When ZnIn2SnO6 (R3) is calculated with HSE06, the calculated largest gap near E_F is 2.977 eV and the calculated energy gap between occupied and unoccupied states is 2.977 eV.
When a two-dimensional (2D) nanosheet of monoclinic Ge2ZrF8 (No. 12) (2 layers thick) is calculated with rVV10, the orientationally averaged effective hole mass (harmonic average) is 1.681 mₑ.
We ran HSE06 on Sn at the In position (Sn(In)) in tetragonal InNbTa (No. 107) (substitution level 1/9) and found that its substitution energy E_sub is -0.62 eV.
We ran r2SCAN-L on CaCu2O3 (Pmmn) and found that its density of states N(E) averaged over approximately E_F ± 0.4 eV is 0.287 states/eV per atom.
When neutral antisite Mg on the Ni sublattice (Mg(Ni)) in tetragonal Ni4MgAs2 (No. 136) (28-atom simulation cell, with respect to the elemental phases) is calculated with LDA (remark: doubtful: it includes the strain energy of another functional's geometry), the formation energy is 0.14 eV.
We ran PET-OMat-S (machine-learned potential) on Ni3Cu5 (Cmmm) and found that its volume per atom is 11.3 Å3/atom.
When orthorhombic PdTa3 (No. 65) is calculated with HSE12s, the density of states N(E) averaged over approximately E_F ± 0.2 eV is 0.808 states/eV per atom and the average Fermi velocity is 4.594 10⁵ m/s.
When a two-dimensional (2D) nanosheet of Mo2SSeTe2 is calculated with LDA (remark: doubtful), the CBM depth below vacuum is 3.98 eV.
We ran r2SCAN on the tetragonal Sn6Fe4Mg (100) surface (No. 121) (film thickness 9.8 Å) and found that its magnetization M is 0.90 μB per atom.
We ran LDA on a neutral S vacancy (site 1 of 2) in Cd3S2Te (P3m1) (24-atom cell, from the pure elements) (remark: doubtful: it includes the strain energy of another functional's geometry) and found that its formation energy is 3.33 eV.
We ran HSEsol on Zn at the Hg position (Zn(Hg)) (site 1 of 2) in triclinic HgMgSe2 (No. 1) (substitution level 1/8) and found that its calculated largest gap near E_F is 1.718 eV and its calculated energy gap between occupied and unoccupied states is 1.718 eV.
When a neutral Si vacancy (V(Si)) in tetragonal Au6Si (No. 123) (28-atom supercell) is calculated with r2SCAN, the density of states N(E) averaged over approximately E_F ± 0.4 eV is 0.285 states/eV per atom.
We ran HSE06 on cubic InAgLaMg (No. 216) (remark: doubtful: it includes the strain energy of another functional's geometry) and found that its formation energy is -0.43 eV/atom.
We ran PBEsol on the orthorhombic Pd5Fe (010) surface (No. 65) (film thickness 22.9 Å) and found that its magnetization M is 0.82 μB per atom.
We ran r2SCAN on the (110) surface of Mg2ZnO3 (Cmc21) (9.8 Å film) and found that its ionization energy is 6.10 eV.
When a (111)-oriented film of In3Yb (thickness ≈ 8 Å) is calculated with LDA (remark: doubtful), the density of states N(E) averaged over approximately E_F ± 0.2 eV is 0.931 states/eV per atom.
We ran PBEsol on a neutral Co vacancy (V(Co)) in cubic CoRh7 (No. 225) (32-atom supercell) (remark: not the ground state; doubtful) and found that its net μ_spin per cell is 10.74 μB.
When trigonal zinc sulfide (No. 156) is calculated with HSE06, the calculated largest gap near E_F is 3.428 eV and the calculated energy gap between occupied and unoccupied states is 3.428 eV. Measurements on ZnS (zincblende, F-43m) find a band gap of 3.7 eV (300 K).
We ran PBEsol on a (101)-oriented film of Cu4Ni2Y (thickness: approx. 8 Å, indexing: ordered cell) and found that its cell length a is 6.191 Å, its cell length b is 7.821 Å, its average nearest-neighbor distance is 2.404 Å and its distance between the outermost atomic planes is 6.025 Å.
When the monoclinic Fe3Si4 (010) surface (No. 12) (film thickness 5.4 Å) is calculated with MS1 (remark: doubtful), the density of states N(E) averaged over approximately E_F ± 0.2 eV is 0.498 states/eV per atom, the spin polarization near the Fermi level is -27.79 % and the largest atomic spin magnetic moment is 2.413 μB.
We ran HSE06 on the tetragonal RbClF (110) surface (No. 139) (film thickness 8.4 Å) and found that its CBM depth below vacuum is 2.28 eV.
When the triclinic Co2CuAs2O8 (001) surface (No. 2) (film thickness 12.4 Å) is calculated with HSE06, the surface energy γ is 0.37 J/m^2.
We ran PBEsol on tetragonal La4Sr (No. 139) and found that its density of states N(E) averaged over approximately E_F ± 0.2 eV is 1.529 states/eV per atom, its isotropic shear modulus μ (Hill approximation) is 14.96 GPa, its Young's modulus (Voigt–Reuss–Hill average) is 36.61 GPa, its single-crystal elastic constant C11 is 48.17 GPa, its single-crystal elastic constant C12 is 0.23 GPa and its single-crystal elastic constant C13 is 16.08 GPa.
When orthorhombic W2B3 (No. 44) is calculated with rev-vdW-DF2, the density of states N(E) averaged over approximately E_F ± 0.2 eV is 0.261 states/eV per atom.
When Li substituting for Au (site 1 of 3) in Sr2MgAu4In3 (C222) (1 in 12) is calculated with mBEEF (remark: doubtful: it includes the strain energy of another functional's geometry), the substitution energy E_sub is 0.25 eV.
When the rhombohedral SrGeF (11-20) surface (No. 166) (film thickness 4.1 Å) is calculated with MS0, the ionization energy is 3.43 eV.
When Cl substituting for C (site 2 of 2) in Ti5C4N (R-3m) (1 in 16) is calculated with r2SCAN, the density of states N(E) averaged over approximately E_F ± 0.4 eV is 0.261 states/eV per atom.
We ran PBEsol on tetragonal Al5Rh4Ru (No. 123) and found that its formation energy is -1.02 eV/atom.
We ran r2SCAN+SOC on the (110) surface of SrGeF6 (Fm-3m) (8.9 Å film) and found that its CBM depth below vacuum is 2.56 eV.
We ran LDA on the (100) surface of MgTl2SiTe4 (I-42m) (16.7 Å film) and found that its CBM depth below vacuum is 4.90 eV.
We ran HISS on tetragonal AuPd2Zr (No. 139) and found that its density of states N(E) averaged over approximately E_F ± 0.4 eV is 0.262 states/eV per atom.
We ran r2SCAN on the tetragonal GaIn2Zr (100) surface (No. 139) (film thickness 6.1 Å) and found that its workfunction is 4.24 eV.